Calculated properties

compound	case	method	remark	result
atomic H adsorbed on Si-terminated PtSi(011) (axes b < a < c) precovered with 5.1 CH3 per nm²	1.58 nm² cell	RPBE//rev-vdW-DF2	the same calculation in rev-vdW-DF2 missed its lab check on clean surfaces	formation energy (against H2(g)) 0.23 eV; change in adsorption energy from the clean surface (positive if weaker) 0.83 eV
HCO adsorbed on Ru(10-15) with a precoverage of 5.9 C2H5 nm⁻²	simulation cell of 1.35 nm² in the surface plane	r2SCAN+rVV10//rev-vdW-DF2	the same calculation in rev-vdW-DF2 missed its lab check on clean surfaces; the layer rearranges into a higher form than its reference, and a lower one may exist; the layer has a lower arrangement that the search missed; the search may have missed a lower arrangement of the layer	formation energy (against CH4(g), H2O(g) and H2(g)) 1.23 eV; change in adsorption energy from the clean surface (positive if weaker) 0.58 eV
CH2CH2OH adsorbed on the Mo(110) surface with 2.3 preadsorbed EtCp ligands per nm²	simulation cell of 1.75 nm² in the surface plane	rev-vdW-DF2	this method missed its lab check on clean surfaces	formation energy (against CH4(g), H2O(g) and H2(g)) 1.71 eV
H* on Al-terminated Al3Ta(110) with I preadsorbed at a coverage of 2.9 nm⁻²	simulation cell of 1.4 nm² in the surface plane	rev-vdW-DF2	this method missed its lab check on clean surfaces	formation energy (against H2(g)) -0.30 eV; change in adsorption energy from the clean surface (positive if weaker) -0.36 eV
Ni(acac) adsorbed on Al-terminated NiAl(100)	acac: acetylacetonate	RPBE//rev-vdW-DF2	the same calculation in rev-vdW-DF2 missed its lab check	formation energy (against Ni(s), CH4(g), H2O(g) and H2(g)) 4.06 eV
AlCl3F on aluminum-terminated D0₂₃-structured ZrAl3(110)	-	RPBE//rev-vdW-DF2	the same calculation in rev-vdW-DF2 missed its lab check; some starts fell apart, so it may be short-lived	formation energy (against Al(s), HCl(g), HF(g) and H2(g)) -5.59 eV
Ti(N(CH3)2)2Cl adsorbed on Si/Ti-terminated C54-TiSi2(131) (axes a < b < c)	-	rev-vdW-DF2	this method missed its lab check	formation energy (against Ti(s), CH4(g), NH3(g), HCl(g) and H2(g)) -2.15 eV
SiH2Cl adsorbate on the NiSi(111) slab with mixed Ni–Si termination and a pre-existing adlayer of 2.6 PF3 units per nm²	simulation cell of 1.16 nm² in the surface plane	RPBE//rev-vdW-DF2	the same calculation in rev-vdW-DF2 missed its lab check on clean surfaces	formation energy (against SiH4(g), HCl(g) and H2(g)) -0.81 eV; change in adsorption energy from the clean surface (positive if weaker) 0.37 eV
Zn in place of Si near the interface of amorphous SiO2 atop amorphous InGaZnO4 in model 2	1.9 Å into the amorphous SiO2 from interface 2, at a site bonded to 4 O, Fermi level at the VBM of amorphous InGaZnO4, against hcp Zn and Si	HISS	one site in one model; includes a wider rearrangement of the stack; a hybrid's energy for a metal is a doubtful reference; not checked against measurements	formation energy (charge 0) 7.69 eV; formation energy (charge -1) 10.19 eV
CH3CHCH3 on η2-CuAl(001) with mixed Al/Cu termination (cell axes ordered b < c < a)	-	r2SCAN+rVV10//rev-vdW-DF2	the same calculation in rev-vdW-DF2 missed its lab check	formation energy (against CH4(g) and H2(g)) 1.44 eV
Zr(CH3O) on Si-terminated ZrSi2(021) (cell axes c < a < b)	-	r2SCAN+rVV10//rev-vdW-DF2	the same calculation in rev-vdW-DF2 missed its lab check	formation energy (against Zr(s), CH4(g), H2O(g) and H2(g)) -1.43 eV
CH2CN adsorbed on Al/Co-terminated CoAl(110) precovered with 14.3 Al per nm²	0.91 nm² cell	r2SCAN+rVV10//rev-vdW-DF2	the same calculation in rev-vdW-DF2 missed its lab check on clean surfaces; the slab's lower magnetic state isn't used	formation energy (against CH4(g), NH3(g) and H2(g)) 2.51 eV; change in adsorption energy from the clean surface (positive if weaker) -0.13 eV
C2H5 adsorbed on the Rh(111) surface with 1.9 preadsorbed EtCp ligands per nm²	simulation cell of 1.57 nm² in the surface plane	r2SCAN+rVV10//rev-vdW-DF2	the same calculation in rev-vdW-DF2 missed its lab check on clean surfaces; the slab's lower magnetic state isn't used	formation energy (against CH4(g) and H2(g)) 1.13 eV
interstitial H near the interface of SiO2 on 4H-SiC(1-100)	5.6 Å into the amorphous SiO2 from interface 2, bonded to 1 O at charge +1, bonded to 1 O at charge -1, Fermi level at the VBM of 4H-SiC, against H2 molecules	HSE	one site in one model; includes a wider rearrangement of the stack; its rebonding leaves an atom further out short of a bond; involves a charge that breaks a bond of the interface's own; the H stays a proton, with its electrons on the stack's own atoms; not converged with the cell's size; its depth differs with its charge; not checked against measurements	formation energy (charge -1) 1.80 eV
CC(CF3)O adsorbed on the Ir(100) surface	-	r2SCAN+rVV10//rev-vdW-DF2	the same calculation in rev-vdW-DF2 missed its lab check	formation energy (against CH4(g), H2O(g), HF(g) and H2(g)) 5.17 eV
substitutional P on an In site near the Al2O3/InP(001) interface with In-terminated InP	0.4 Å into the InP from interface 1, the upper cation-terminated (001) face of InP against Al2O3, at a site bonded to 3 O + 2 P, Fermi level at the VBM of InP, against black P and tetragonal In	HISS	one site in one model; a hybrid's energy for a metal is a doubtful reference; not checked against measurements	formation energy (charge +1) 1.27 eV; formation energy (charge -1) 4.22 eV; formation energy (charge -2) 6.07 eV
single germanium vacancy near the boundary between SiO2 and (001) Si0.5Ge0.5 pseudomorphically strained to silicon	E_F at the VBM of Si0.5Ge0.5, vs. Ge, 6.4 Å into the Si0.5Ge0.5 from interface 1, site bonded to 2 Ge + 2 Si	r²SCAN	one site in one model; the defect moves or rebonds away from this site; not checked against measurements	formation energy (charge -4) 5.24 eV
H adsorbed on the Si-terminated (112) surface of tetragonal WSi2 with 12.9 preadsorbed O atoms per nm²	simulation cell of 1.24 nm² in the surface plane	optB88-vdW//rev-vdW-DF2	the same calculation in rev-vdW-DF2 missed its lab check on clean surfaces; the surface itself rearranges; may include a further rebuilding of the surface	formation energy (against H2(g)) -0.33 eV; change in adsorption energy from the clean surface (positive if weaker) 0.25 eV
interstitial chlorine in amorphous indium gallium zinc oxide (In:Ga:Zn = 1:3:2)	where at charge -1 it settles as chloride, Cl forming 2.35 Å and 2.55 Å bonds to Ga, Fermi level at the bottom of the conduction band, ½Cl2 as the reference state	HISS	a learned potential made the glass; not checked against measurements; one site in one model; includes a lasting rearrangement of the glass	formation energy (charge -1) -1.49 eV
CH2CHC adsorbed on the Pt(111) surface	-	RPBE//rev-vdW-DF2	the same calculation in rev-vdW-DF2 missed its lab check	formation energy (against CH4(g) and H2(g)) 3.75 eV
CH3C on Al/Ru-terminated RuAl(110)	-	RPBE//rev-vdW-DF2	the same calculation in rev-vdW-DF2 missed its lab check	formation energy (against CH4(g) and H2(g)) 1.61 eV
SiH2F adsorbed on Co/Si-terminated CoSi2(110)	-	RPBE//rev-vdW-DF2	the same calculation in rev-vdW-DF2 missed its lab check	formation energy (against HF(g), SiH4(g) and H2(g)) -1.57 eV
V_As near the HfO2/GaAs(001) interface (Ga-terminated GaAs)	7.6 Å into the GaAs from interface 1, the upper cation-terminated (001) face of GaAs against HfO2, at a site bonded to 4 Ga, Fermi level at the VBM of GaAs, against grey As	HSE	one site in one model; the defect moves or rebonds away from this site; not checked against measurements	formation energy (charge -3) 6.40 eV
Ge replacing Si near the interface of a SiO2 overlayer on Si3N4	0.9 Å into the amorphous SiO2 from interface 2, at a site bonded to 1 N + 3 O, Fermi level at the VBM of amorphous Si3N4, against Ge and Si	HISS	one site in one model; not checked against measurements	formation energy (charge 0) 3.51 eV; formation energy (charge -1) 7.47 eV; formation energy (charge -2) 11.16 eV